Calculated properties

Calculations on the Cl1 H1 Ni1 O1 (11-20) surface [P6<sub>3</sub>mc, hexagonal] (6.6 Å film) with HSE06 yield a VBM depth below vacuum of 7.85 eV.
Calculations on Ca2 Pd1 Pt1 [P4/mmm, tetragonal] with PBEsol yield a density of states N(E) averaged over approximately E<sub>F</sub> ± 0.4 eV of 0.307 states/eV per atom.
With HSE06+D3(BJ), we obtain for a nanosheet of ditin trioxide (Sn<sub>2</sub>O<sub>3</sub>) [C2/m, monoclinic] (1 layer) an effective mass of electrons of 0.49 m0.
With SevenNet-0 (machine-learned potential), we obtain for F-site Br in B2 potassium fluoride (1 in 16) a substitutional energy of 2.40 eV.
With PBEsol, we obtain for Ge2 Ni2 Pd1 Pt1 Si2 [Pm, monoclinic] an average volume per atom of 14.0 Å³ per atom.
With HSE06, we obtain for Sr3Al2As4 [C2/c] a calculated band gap E<sub>g</sub> of 1.80 eV.
With PET-OMat-S (machine-learned potential), we obtain for a neutral Al-on-Cu antisite in IrCu2Al3 [P4/mmm] (24-atom cell, from the pure elements) a formation energy of 1.18 eV.
Calculations on the Sn2 Te5 (1 0 0) surface [C2/m, monoclinic] (17.5 Å film) with LDA yield a VBM depth below vacuum of 4.77 eV.
Calculations on SnGe4S2Se3 [R3m] with PBEsol yield an isotropic shear modulus μ (Hill approximation) of 32.11 GPa, a polycrystalline Young's modulus (Hill) of 79.08 GPa, a C<sub>11</sub> of 112.1 GPa, a C<sub>12</sub> of 25.41 GPa, a C<sub>13</sub> of 32.19 GPa and a C<sub>33</sub> of 57.00 GPa.
Calculations on the Au4 In1 Sn2 (0 1 0) surface [Pbam, orthorhombic] (10.4 Å film) with r2SCAN+SOC (remark: doubtful: it includes the strain energy of another functional's geometry) yield a specific surface energy of 0.64 J m⁻².
With HSE06, we obtain for W substituting for Mo in TiMoAl4 [I-4m2] (1 in 4) a density of states N(E) averaged over approximately E<sub>F</sub> ± 0.4 eV of 0.366 states/eV per atom.
With r2SCAN, we obtain for a neutral missing Sr atom (8-fold site) in Al1 Mg3 Sr4 [P4/mmm, tetragonal] (32-atom cell) a density of states N(E) averaged over approximately E<sub>F</sub> ± 0.4 eV of 0.783 states/eV per atom.